Task: estimate the PET-OMat-S (machine-learned potential) result for trigonal Zn3SeTe2 (P3m1).
Answer: G_H 21.98 GPa, Hill-averaged Young's modulus 56.66 GPa, elastic stiffness coefficient c11 78.98 GPa, elastic stiffness coefficient c12 30.07 GPa, elastic stiffness coefficient c13 24.11 GPa and elastic stiffness coefficient c33 87.99 GPa

Task: estimate the PET-OMat-S (machine-learned potential) result for hexagonal CuCo (P-6m2).
Answer: G_H 65.52 GPa, Hill-averaged Young's modulus 174.3 GPa, elastic stiffness coefficient c11 290.4 GPa, elastic stiffness coefficient c12 158.8 GPa, elastic stiffness coefficient c13 88.57 GPa and elastic stiffness coefficient c33 294.9 GPa

Task: estimate the MACE-MPA-0 (machine-learned potential) result for monoclinic SnNbZr2Te8 (P2/m) (remark: doubtful: it relaxed to a cell whose proportions differ from the given one's by over 8%).
Answer: G_H 9.53 GPa and Hill-averaged Young's modulus 22.96 GPa

Q: What does PET-OMat-S (machine-learned potential) give for trigonal AlGaNP (P3m1)?
A: The G_H is 54.20 GPa, the Hill-averaged Young's modulus is 137.4 GPa, the elastic stiffness coefficient c11 is 165.8 GPa, the elastic stiffness coefficient c12 is 55.28 GPa, the elastic stiffness coefficient c13 is 53.69 GPa and the elastic stiffness coefficient c33 is 242.3 GPa.

Q: What does MACE-MPA-0+D3(BJ) (machine-learned potential) give for tetragonal PbTiBa2O6 (P4/mmm)?
A: The G_H is 78.09 GPa, the Hill-averaged Young's modulus is 197.4 GPa, the elastic stiffness coefficient c11 is 248.6 GPa, the elastic stiffness coefficient c12 is 87.23 GPa, the elastic stiffness coefficient c13 is 85.62 GPa and the elastic stiffness coefficient c33 is 239.9 GPa.

Task: estimate the MACE-MPA-0 (machine-learned potential) result for cubic NbBiBa2O6 (Fm-3m).
Answer: G_H 43.77 GPa, Hill-averaged Young's modulus 118.2 GPa, elastic stiffness coefficient c11 236.2 GPa, elastic stiffness coefficient c12 78.48 GPa, elastic stiffness coefficient c44 28.87 GPa and Hill-averaged Poisson ratio 0.350

Q: What does PET-OMAD-S (machine-learned potential) give for Ti3Mo3Si5 (Cm)?
A: The G_H is 66.51 GPa, the Hill-averaged Young's modulus is 175.3 GPa, the Hill-averaged Poisson ratio is 0.318, the polycrystalline longitudinal sound velocity is 6.546 km s⁻¹, the isotropic aggregate V_S is 3.383 km s⁻¹ and the elastic-constant Debye temperature T_D is 458.7 K.

Task: estimate the EAM (force field) result for monoclinic Au2Ni5 (C2/m).
Answer: G_H 39.68 GPa and Hill-averaged Young's modulus 108.5 GPa

Task: estimate the SevenNet-l3i5 (machine-learned potential) result for tetragonal Cu2NiAg (P4mm).
Answer: G_H 39.64 GPa, Hill-averaged Young's modulus 108.3 GPa, elastic stiffness coefficient c11 207.1 GPa, elastic stiffness coefficient c12 87.02 GPa, elastic stiffness coefficient c13 119.6 GPa and elastic stiffness coefficient c33 150.0 GPa

Task: estimate the GGA-PBE result for InGaO3 (R-3).
Answer: G_H 68.60 GPa, Hill-averaged Young's modulus 181.6 GPa, elastic stiffness coefficient c11 295.8 GPa, elastic stiffness coefficient c12 144.0 GPa and elastic stiffness coefficient c13 104.8 GPa

Q: What does GGA-PBE give for orthorhombic AlGa2As3 (Imm2)?
A: The G_H is 40.47 GPa and the Hill-averaged Young's modulus is 100.0 GPa.

Q: What does MACE-MPA-0 (machine-learned potential) give for Cs2AgScF6 (Fm-3m)?
A: The G_H is 5.39 GPa, the Hill-averaged Young's modulus is 15.29 GPa, the elastic stiffness coefficient c11 is 33.92 GPa, the elastic stiffness coefficient c12 is 30.22 GPa, the elastic stiffness coefficient c44 is 10.60 GPa and the Hill-averaged Poisson ratio is 0.419.